r2SCAN+D3(BJ) gives CaCO3 in Pnma (+1.6% biaxial strain in the (001) plane) (remark: doubtful) a hole effective mass m_h* harmonically averaged over directions of 2.815 m₀.

r2SCAN+D3(BJ) predicts that pyrochlore In₂Ge₂O₇ (at 2 gigapascals) has a CBM effective mass of 0.23 m₀.

r2SCAN gives Pb₃Zr₂SnO₉ in Cm, monoclinic (remark: doubtful) a hole effective mass m_h* harmonically averaged over directions of 0.985 m₀.

SevenNet-l3i5 (machine-learned potential) gives In₃AlO₆ in R3, rhombohedral a C44 of 66.67 GPa, a Poisson's ratio (Voigt–Reuss–Hill average) of 0.310, a longitudinal wave velocity of the polycrystalline aggregate of 6.323 km/s, a speed of sound (shear waves, polycrystal) of 3.319 km/s and a θ_D^el of 483.4 K.

PBEsol predicts that cubic perovskite BaSnO₃ (+1.5% axial strain in the [110] direction) has a calculated density of 7.144 g/cm³, a mean nearest-neighbour (NN) spacing of 2.232 Å, a shortest bond length from O to its first coordination sphere of 2.055 Å, a longest O–neighbour distance in the first coordination sphere of 2.074 Å and an average lateral strain of -0.341 %. Experimentally, unstrained BaSnO3 (Pm-3m) has a density of 7.24 g/cm³.

LDA predicts that MgCdPI in P3m1 (-0.5% biaxial strain in the (0001) plane) has an E(ε) − E(0) of 0.554 meV/atom and a ⟨σ_∥⟩ (tension positive) of -0.559 GPa.

MEAM (force field) predicts that TiNiAl2 in I4/mmm (+1.5% uniaxial strain along [001]) (remark: doubtful: it relaxed to a cell whose proportions differ from the given one's by over 8%) has a lowest Γ-point phonon frequency excluding acoustic modes (imaginary reported as negative) of 124.3 cm⁻¹.

PBE+D3(BJ) predicts that InGaSeTe in P6̄m2, hexagonal (+0.5% biaxial strain parallel to (0001)) (remark: doubtful: differences from other cells or methods may come from unequal k-meshes, smearings or other settings) has a lowest Γ-point phonon frequency excluding acoustic modes (imaginary reported as negative) of 18.19 cm⁻¹.

AM05 gives Ti₂PtNiSi₂ in P2₁/m, monoclinic (remark: doubtful: it includes the strain energy of another functional's geometry) a formation energy from the elements of -1.0 eV atom⁻¹.

MACE-MPA-0+D3(BJ) (machine-learned potential) gives Sc₂InAlO₆ in R3, rhombohedral (R3 site ordering, fraction of unlike pairs = 77%) a formation energy from the elements of -3.1 eV atom⁻¹.

r2SCAN gives Zn3SSeTe in P3m1 (remark: doubtful: it includes the strain energy of another functional's geometry) a formation energy from the elements of -0.7 eV atom⁻¹.

LDA gives WBiI in P6̄m2, hexagonal an electronic DOS g(E_F) of 0.962 states/eV per atom.